Calculated properties

## fully H-covered Si(111) (one terminal H per top Si), surface Si atom (bonded to 2 Si, and to 2 Cl of the adsorbate; 0.7 Å above the adsorbate-free surface's top heavy atom) beside reacted Cl2 (split into 2 × Cl (on Si)), 0.87 nm⁻² coverage
r2SCAN ΔSCF on r2SCAN+rVV10 geometries results
remark: other products may be lower
silicon 2p3/2 ionisation energy referred to the adsorbate-free surface's vacuum level after calibration against a single measured line: 105.92 eV
Si 2p3/2 core-level shift with respect to the substrate line: 1.93 eV
initial-state contribution to the Si 2p3/2 core-level shift relative to the substrate peak: 1.57 eV
screening component of the substrate-referenced silicon 2p3/2 binding-energy shift: 0.36 eV

## Ge(110) with a single hydrogen atom chemisorbed on each first-layer germanium atom, etch step (*Ge)(*GeH)2GeH + HCl(g) → (*Ge)(*GeH)2GeCl + H2(g) (HCl replacing H), periodic slab with a lateral area of 1.36 nm²
HSE06-D3(BJ)//r2SCAN+rVV10 with a ωB97M-V cluster correction results
remark: r2SCAN+rVV10 missed its lab check on barriers; a state may be no true minimum
energy barrier for the back reaction from the adsorbed product complex: 2.09 eV